r²SCAN gives tetragonal BaAu₂GaAl (space group P4/nmm) an optical reflectivity R at 450 nm of 64 %, an optical reflectivity R at 550 nm of 70 %, an optical reflectivity R at 633 nm of 73 % and an optical reflectivity R at 650 nm of 72 %.

r²SCAN predicts that orthorhombic Ba₂GaSi (space group Amm2) has an optical reflectivity R at 450 nm of 44 %, an optical reflectivity R at 550 nm of 41 %, an optical reflectivity R at 633 nm of 39 % and an optical reflectivity R at 650 nm of 40 %.

r²SCAN gives tetragonal MgPd₂Al (space group P4/mmm) an optical reflectivity R at 450 nm of 32 %, an optical reflectivity R at 550 nm of 60 %, an optical reflectivity R at 633 nm of 77 % and an optical reflectivity R at 650 nm of 80 %.

r²SCAN gives triclinic VWIr₃ (space group P1̄) an optical reflectivity R at 450 nm of 62 %, an optical reflectivity R at 550 nm of 63 %, an optical reflectivity R at 633 nm of 63 % and an optical reflectivity R at 650 nm of 63 %.

r²SCAN+rVV10 gives trigonal Bi₄InTe₇ (space group P3̄m1) an optical reflectivity R at 450 nm of 72 %, an optical reflectivity R at 550 nm of 64 %, an optical reflectivity R at 633 nm of 58 % and an optical reflectivity R at 650 nm of 57 %.

r²SCAN gives monoclinic Pt₂Cu₃Zn₈ (space group C2/m) an optical reflectivity R at 450 nm of 49 %, an optical reflectivity R at 550 nm of 61 %, an optical reflectivity R at 633 nm of 70 % and an optical reflectivity R at 650 nm of 71 %.

r²SCAN gives tetragonal TiV₃Fe₄ (space group P4/mmm) an optical reflectivity R at 450 nm of 52 %, an optical reflectivity R at 550 nm of 46 %, an optical reflectivity R at 633 nm of 50 % and an optical reflectivity R at 650 nm of 50 %.

r²SCAN predicts that orthorhombic Sr₃Cu₈Zn₃ (space group Immm) has an optical reflectivity R at 450 nm of 55 %, an optical reflectivity R at 550 nm of 66 %, an optical reflectivity R at 633 nm of 72 % and an optical reflectivity R at 650 nm of 73 %.

r²SCAN gives tetragonal AuSn (space group I4/mmm) an optical reflectivity R at 450 nm of 84 %, an optical reflectivity R at 550 nm of 81 %, an optical reflectivity R at 633 nm of 80 % and an optical reflectivity R at 650 nm of 81 %.

r²SCAN+rVV10 predicts that CsK2Pt3P2 (space group R-3m) has an optical reflectivity R at 450 nm of 29 %, an optical reflectivity R at 550 nm of 41 %, an optical reflectivity R at 633 nm of 40 % and an optical reflectivity R at 650 nm of 41 %.

r²SCAN predicts that hexagonal PdCu₆Au (space group P6̄m2) has an optical reflectivity R at 450 nm of 58 %, an optical reflectivity R at 550 nm of 65 %, an optical reflectivity R at 633 nm of 68 % and an optical reflectivity R at 650 nm of 69 %.

r²SCAN+rVV10 gives tetragonal Ba₂RuIrGe₂ (space group P4̄m2) an optical reflectivity R at 450 nm of 40 %, an optical reflectivity R at 550 nm of 36 %, an optical reflectivity R at 633 nm of 37 % and an optical reflectivity R at 650 nm of 39 %.

r²SCAN predicts that La5Sn3O (space group P63/mcm) has an optical reflectivity R at 450 nm of 42 %, an optical reflectivity R at 550 nm of 48 %, an optical reflectivity R at 633 nm of 43 % and an optical reflectivity R at 650 nm of 42 %.

r²SCAN predicts that tetragonal WFeRhPt (space group I4̄m2) has an optical reflectivity R at 450 nm of 58 %, an optical reflectivity R at 550 nm of 58 %, an optical reflectivity R at 633 nm of 58 % and an optical reflectivity R at 650 nm of 58 %.

r²SCAN predicts that tetragonal FePtAl₂ (space group P4/mmm) has an optical reflectivity R at 450 nm of 44 %, an optical reflectivity R at 550 nm of 50 %, an optical reflectivity R at 633 nm of 45 % and an optical reflectivity R at 650 nm of 44 %.

r²SCAN predicts that CaZn2Ga4 (space group C2/m) has an optical reflectivity R at 450 nm of 71 %, an optical reflectivity R at 550 nm of 68 %, an optical reflectivity R at 633 nm of 66 % and an optical reflectivity R at 650 nm of 67 %.